Simulation summary

| Formula | Space group | Case | Theory | Result |
|---|---|---|---|---|
| Nb4Ni2C(111) | #227 | - | r2SCAN | r2SCAN-calculated energy of nondissociative adsorption of H2O -1.11 eV |
| MgAl2GeN4 | Pmn21 | - | r2SCAN | atomic volume 11.0 Å^3/atom |
| chalcopyrite ZnSiSb2 | - | - | DD-r²SCANH with spin-orbit coupling | offset of the lowest direct gap above the band gap computed with DD-r²SCANH 0.18 eV |
| GaAl3P4 | #215 | missing Ga atom | the study of a defect (r²SCAN, against HSE06's band edges, with one trapped carrier's self-interaction removed) | defect formation energy at mid-gap under the most favorable growth conditions 3.64 eV |
| Ta18AlGe11(42-1) | #5 | - | r2SCAN | γ_surf 1.84 J/m^2 |
| Sc7In8VSe16 | #12 | - | HSEsol | maximum atomic magnetic moment μ_max 2.31 μ_B; Js 0.04 T |
| HfNbSn(100) | #139 | - | the study of adsorption in HSE06+D4 (starting from r²SCAN's structures) | HSE06+D4 adsorption energy of hydrogen -1.629 eV |
| Cd4ZnS5 | I-4 | - | HSE06 | enthalpy of formation -0.81 eV per atom |